Neutral interstitial I (I_i) in rhombohedral Sr2TlInI6 (#146) (30-atom supercell) was studied in r2SCAN meta-GGA, where its largest host-atom relaxation distance equals 1.805 Å.